Calculated properties

[r²SCAN+rVV10 on rescaled r²SCAN geometries] TiSi2 [Cmcm], C migration by the interstitial mechanism (remark: not checked against measurements): [001] migration barrier ΔE_mig without zero-point vibrational energy (ZPVE) = 1.71 eV, energy barrier for [001] diffusion with zero-point vibrational energy from r2SCAN = 1.67 eV
[r²SCAN] hexagonal niobium nitride [P-6m2, #187], Cl interstitial migration, host N pushed off its site and replaced by Cl in the relaxed initial state (remark: not checked against measurements; the small cell strains the interstitial, raising its energy; the small cell strains the saddle, raising its energy; a lower path may have been missed; reaching this path from the most stable site may cost more): [001] migration barrier ΔE_mig without zero-point vibrational energy (ZPVE) = 3.64 eV, zero-point-corrected activation energy for migration in the [001] direction = 3.63 eV